compound  space group  case  theory  remark  result
ZrB₂ (zirconium diboride)  P6/mmm  interstitial platinum diffusion  optB86b-vdW on r2SCAN geometries  not checked against measurements; may not be converged with the cell's size; a lower path may be missing  solution energy at the highest saddle point, relative to bulk Pt 11.56 eV
Ta (tantalum)  P4₂/mnm  interstitial iridium diffusion  RPBE on r2SCAN geometries  not checked against measurements  solution energy at the highest saddle point, relative to bulk Ir 2.39 eV